Calculated properties

Al substituting for Si at the coincidence interface of Si-terminated NiSi2(111) with Ti-terminated TiN(111), substituting for Si 2.4 Å from the interface plane, one solute atom per 0.88 nm², matched at 7:12 surface cells, rotated by 10.9°, TiN strained by -2.8% and -2.8% by r2SCAN meta-GGA (remark: not checked against measurements; an idealized interface, with no sites tried inside the TiN; the solute relaxes over 1 Å off that site) → E_seg relative to a substitutional site in bulk NiSi2 (negative if bound) 0.68 eV